According to r²SCAN, the (101) facet of magnesium zinc zirconium oxide MgZnZrO4 (space group Imma) (outermost layer half a plane of Mg, subsurface Zn, from the bulk band edges) has a conduction band minimum below the vacuum level of 1.30 eV.
At the HSE level, the (101) surface of chalcopyrite ZnGeAs2 (space group I-42d) (ending in half a plane of As over Zn, As and Ge, from the bulk band edges) shows a conduction band minimum below the vacuum level of 3.80 eV. When ZnGeAs2 (chalcopyrite, I-42d) is measured, the electron affinity is 4.2 eV.
According to r²SCAN+U, the (010) facet of manganese titanium oxide MnTiO4 (space group P21/c) (outermost layer 2 O, subsurface MnTi, from the bulk band edges) has a conduction band minimum below the vacuum level of 6.37 eV.
According to r²SCAN+U, the (001) surface of Fe(TeO3)F (space group P21/c) (ending in F over FeO, from the bulk band edges) has a conduction band minimum below the vacuum level of 5.84 eV.
According to HSE, the (001) BiAs3S6 surface (space group P21/m) (outermost layer S, subsurface As and S, from the bulk band edges) has a conduction band minimum below the vacuum level of 4.18 eV.
According to r²SCAN, the (010) CaTe2O5 surface (space group P21/c) (outermost layer O (out of TeO), subsurface Ca, Te, Te (out of TeO) and O, from the bulk band edges) has a conduction band minimum below the vacuum level of 2.27 eV.
At the r²SCAN level, the (023) facet of copper magnesium oxide Cu2Mg7O9 (space group P-1) (outermost layer Cu2Mg7O9, subsurface Cu2Mg7O9, from the bulk band edges) shows a conduction band minimum below the vacuum level of 3.01 eV.
According to r²SCAN+U, the (11-1) surface of ZnNiP4O12 (space group C2/c) (ending in O (out of PO) over P, O, O (out of ZnO), half a plane of O and 2 O, from the bulk band edges) has a conduction band minimum below the vacuum level of 4.75 eV.
According to r²SCAN, the (10-1) surface of CsTbP4O12 (space group P21) (ending in half a plane of O over 2 O, half a plane of O and TbP, from the bulk band edges) (remark: 4f levels left out) has a conduction band minimum below the vacuum level of 2.34 eV.
At the r²SCAN level, the (001) facet of Zn2MoO4(TeO3) (space group P21) (outermost layer ZnO, subsurface O, from the bulk band edges) shows a conduction band minimum below the vacuum level of 3.68 eV.
At the r²SCAN level, the (31-2) facet of nickel vanadium sulfide NiV4S8 (space group C2/m) (outermost layer S, subsurface S and V, from the bulk band edges) shows a conduction band minimum below the vacuum level of 5.36 eV.
According to HSE, the (101) YZnAsO surface (space group P4/nmm) (outermost layer Y, subsurface ZnO, from the bulk band edges) has a conduction band minimum below the vacuum level of 1.50 eV.
At the r²SCAN level, the (211) ordered Hf0.5Zr0.5O2 surface (space group P4/nbm) (outermost layer O (out of HfZrO2), subsurface half a plane of O, half a plane of O, HfZrO (out of HfZrO2) and HfZrO2, from the bulk band edges) shows a conduction band minimum below the vacuum level of 3.93 eV.
At the r²SCAN level, the (100) hafnium(IV) nitride surface (space group C2/m) (outermost layer half a plane of Hf, subsurface N, from the bulk band edges) shows a conduction band minimum below the vacuum level of 1.08 eV.
According to HSE, the (100) facet of mercury cadmium sulfide HgCd2S3 (space group Cmc21) (outermost layer CdS, subsurface HgS, from the bulk band edges) has a conduction band minimum below the vacuum level of 4.77 eV.
At the HSE level, the (111) half-Heusler ScRhTe surface (outermost layer Te, subsurface Rh, from the bulk band edges) shows a conduction band minimum below the vacuum level of 4.14 eV.
According to r²SCAN, the (010) IrSbS surface (space group Pca21) (outermost layer S, subsurface Ir, from the bulk band edges) has a conduction band minimum below the vacuum level of 4.58 eV.
According to r²SCAN+U, the (112) cobalt chromate surface (space group Cmcm) (outermost layer O, subsurface O, O and CrO, from the bulk band edges) has a conduction band minimum below the vacuum level of 5.83 eV.
According to r²SCAN, the (101) facet of lanthanum chromium nitride La2CrN4 (space group Pnma) (outermost layer 2 N, subsurface La, from the bulk band edges) has a conduction band minimum below the vacuum level of 2.30 eV.
According to HSE, the (11-20) surface of delafossite AgFeO2 (space group R-3m) (ending in AgFeO2 over AgFeO2, from the bulk band edges) has a conduction band minimum below the vacuum level of 3.44 eV.
At the HSE level, the (100) facet of barium yttrium indium telluride Ba2YInTe5 (space group Cmc21) (outermost layer half a plane of Ba2YInTe5, subsurface Ba2YInTe5, from the bulk band edges) shows a conduction band minimum below the vacuum level of 3.56 eV.
At the HSE level, the (10-14) surface of GaZr2(PO4)3 (space group R-3c) (ending in ZrO2 over O, from the bulk band edges) shows a conduction band minimum below the vacuum level of 1.24 eV.
At the r²SCAN level, the (100) CaZrSiO5 surface (space group C2/c) (outermost layer O, subsurface O and CaZrSiO, from the bulk band edges) shows a conduction band minimum below the vacuum level of 2.23 eV.
According to r²SCAN+rVV10, the (0001) ordered W0.75Mo0.25S2 surface (space group P-6m2) (outermost layer S, subsurface W, S, S, W, S, S and W, from the bulk band edges) has a conduction band minimum below the vacuum level of 4.37 eV.
According to r²SCAN, the (114) surface of Ba3Cu2O5 (space group Immm) (ending in Cu over BaO, from the bulk band edges) has a conduction band minimum below the vacuum level of 2.97 eV.
According to r²SCAN+U, the (110) facet of groatite (NaCaMn2(HPO4)2(PO4)) (outermost layer O, subsurface NaMnO, from the bulk band edges) has a conduction band minimum below the vacuum level of 0.90 eV.
At the HSE level, the (01-12) facet of cobalt tin telluride Co2Sn3Te3 (space group R-3) (outermost layer half a plane of Sn, subsurface 2 Te, from the bulk band edges) shows a conduction band minimum below the vacuum level of 3.88 eV.
According to r²SCAN, the (001) facet of rubidium gadolinium copper sulfide Rb2Gd4Cu4S9 (space group C2/m) (outermost layer Cu, subsurface S, from the bulk band edges) has a conduction band minimum below the vacuum level of 3.68 eV.
At the r²SCAN level, the (120) Ag2HgSiS4 surface (space group Pmn21) (outermost layer Ag, subsurface S, Hg (out of HgS), S (out of HgS) and S, from the bulk band edges) shows a conduction band minimum below the vacuum level of 4.55 eV.
According to r²SCAN+U, the (100) facet of chromium titanium tungsten oxide CrTiWO6 (space group P42nm) (outermost layer 3 O, subsurface CrTiW, from the bulk band edges) has a conduction band minimum below the vacuum level of 5.20 eV.
At the HSE level, the (001) facet of calcium nickel cobalt fluoride CaNiCoF6 (space group P42nm) (outermost layer 2 F, subsurface Ni, from the bulk band edges) shows a conduction band minimum below the vacuum level of 1.94 eV.
At the r²SCAN+rVV10 level, the (100) surface of Ba2AlS4 (space group P-1) (ending in S over AlS, from the bulk band edges) shows a conduction band minimum below the vacuum level of 2.78 eV.